Computed values

Task: estimate the GGA-PBEsol result for Nb8Ni2SnSi (space group #89).
Answer: mean atomic volume 16.4 Å^3/atom